Computed values

- low-density non-crystalline InGaZnO$_{4}$ (mass density 4.75 g/cm³), O atom (bonded to 3 Ga; 3.99 Å from the defect) at an O vacancy holding one H (charge -1; as H on metal; the missing O was bonded to 1 In, 2 Ga and 1 Zn; nearest metals Ga at 1.9 Å, Ga at 2.2 Å, In at 2.3 Å, Ga at 2.9 Å and Zn at 3.0 Å): DFT (r2SCAN) (remark: not checked against measurements; a learned potential made the glass; metals trap two of the electrons, and in HSE06 such forms are almost never as stable as charge +1; without the cell's charged background, about 0.2 eV higher per unit of positive charge; with the core hole its sign may differ) initial-state oxygen 1s core-electron binding energy minus its mean value in the film without defects -0.27 eV, O 1s binding energy shift in the initial-state approximation, relative to the same atom without the defect 0.30 eV